Computed values

r2SCAN predicts that zinc blende ZnO with Na on 4.17% of the cation sites and compensating vacancies on 2.08% of the O sites (stress-free, one quasi-random Zn46Na2O47 cell) (remark: not checked against measurements) has a unit-cell dimension a of 4.575 angstrom. r2SCAN+rVV10 predicts that a rocksalt MgO/ZnO (001) superlattice (P4/nmm phase, stress-free 2/2 cation-layer sequence, a ≤ b along the pseudocubic axes) (remark: not checked against measurements) has a length of lattice vector a of 4.226 angstrom, a b lattice parameter of 4.226 angstrom, a length of lattice vector c of 4.224 angstrom and a unit-cell volume per formula unit (V/Z) of 18.86 Å³. r2SCAN predicts that B1-phase AlN with Li occupying 4.17% and Hf occupying 8.33% of cation sites (relaxed lattice parameters and positions (zero stress), one Al42Hf4Li2N48 SQS, no configurational averaging) (remark: not checked against measurements) has a unit-cell dimension a of 4.110 angstrom. PBEsol predicts that rutile-phase TiO2 containing 2 La in place of Ti and 1 vacant O site per 8 formula units ((110) film commensurately strained to a SnO2 substrate, minimum-energy configuration among those examined, P1, ideal rutile axes ordered a ≤ b) (remark: not checked against measurements; the rutile cell is probably only metastable; the rutile cell is partly reconstructed; for one orientation of the dopants; the film keeps a shear from its dopants' order) has a length of lattice vector a of 4.896 angstrom, a b lattice parameter of 5.074 angstrom and a length of lattice vector c of 3.245 angstrom.